Simulation summary

trigonal Mo2TiSe6 (space group P-3m1, No. 164) / rev-vdW-DF2 / crystallographic density Dx 6.408 g/cm³ / average distance from each atom to its closest neighbor 2.554 Å / cell parameter a 3.368 Å / c 18.82 Å / mean Mo-site bond distance (CN = 6) 2.566 Å